First-principles data

At the rev-vdW-DF2 level, AlCl3 adsorbed on the bare (0001) facet of Ru (coverage 0.99 per nm², reacted: split into AlCl2 (on Ru) and Cl (on Ru), 1 Al-Cl bond opened) (remark: the same calculation in r2SCAN+rVV10 missed its lab check; counts from the monomer, though the vapour can be largely dimers; other products may be lower) shows a reaction energy for chemisorption from the gas, with reaction at the surface (negative = exothermic) of -2.69 eV. At the HSE06 level, potassium incorporated on the germanium sublattice (K_Ge) in zinc-blende GeSi (remark: this charge state isn't settled) shows a nearest-neighbour distance dNN of K (neighbour: Si), charge -2 of 2.77 Å and a displacement of K from the lattice site in charge state -2 of 1.36 Å. According to RPBE//rev-vdW-DF2, the reaction Al(iPr-amd)I* → Al(iPr-amd)* + I* on Al-terminated θ-CuAl2(001) (iPr-amd: N,N'-diisopropylacetamidinate) has a forward activation barrier from the adsorbed reactant of 0.46 eV. At the r2SCAN on r2SCAN+rVV10 geometries level, a Cl atom (in Cl3Ta; bonded to Ta; accepting an H bond from O; Cl-Ta 2.37 Å) of the adsorbed product of the step O-H* + O-TaCl4* → (O)2TaCl3* + HCl (earlier: TaCl5 binds at O-H and loses Cl as HCl) on am-SiO2 with a surface OH concentration of 4.1 per nm² (coverage 0.69 per nm²) (remark: one small patch, and a learned potential made the glass; the surface is metastable, as it has a lower form; the product may have lower forms) shows an initial-state Bader charge of Cl (no core hole) of -0.59 e, a Bader charge of Cl with the core hole (hole charge included) of 0.08 e and an increase in the adsorbate's Bader electron population with the core hole (an overestimate of the charge transfer) of 0.22. At the rev-vdW-DF2//r2SCAN+rVV10 level, the reaction Hf-N-H* + WF6 → Hf-N-WF5* + HF (next cycle's ligand exchange; following N-H* + HfCl4 → N-HfCl3* + HCl and then N-HfCl3* + NH3 → N-HfCl2(NH2)* + HCl and then N-HfCl2(NH2)* + NH3 → N-HfCl(NH2)2* + HCl and then N-HfCl(NH2)2* + NH3 → N-Hf(NH2)3* + HCl; the grafted Hf is bonded to one N and two NH2 of the surface) on β-Si3N4(0001) surface with 6.0 NH2/nm² and 6.0 NH/nm² (1.50 nm² cell) (remark: not checked against measurements; other bonds change too) shows a reaction energy from separated reactants to separated products of -1.47 eV, an E_rxn with the gaseous product still adsorbed, relative to the separated reactants of -1.82 eV and an E_des (product) of 0.35 eV. At the transition-state theory on rev-vdW-DF2//r2SCAN+rVV10 level, methanethiol adsorbed on bare W(110) (1.13 nm² cell) (remark: this method missed its lab check on desorption) shows an Arrhenius activation energy for molecular desorption (250 °C) of 1.54 eV, a log10 of the rate coefficient for molecular desorption in s⁻¹ at 150 °C of -1.0, a log10 of the rate coefficient for molecular desorption in s⁻¹ at 250 °C of 2.6, a log10 of the rate coefficient for molecular desorption in s⁻¹ at 350 °C of 4.9 and a log10 of the rate coefficient for molecular desorption in s⁻¹ at 450 °C of 6.6. According to RPBE//r2SCAN+rVV10, gaseous InFCl2 (remark: only r2SCAN+rVV10 has a lab check's verdict) has a ΔE_dimerization per dimer (negative if bound) of -1.38 eV. At the LAK on r2SCAN geometries level, an O atom (bonded to 2 Ga and 2 Zn at 1.87 to 2.47 Å) in gallium zinc oxide (amorphous, 5 Ga per 1 Zn) (defect-free, quenched sample 1) (remark: such values missed their lab check; a learned potential made the glass) shows a ¹⁷O C_Q of -4.38 MHz.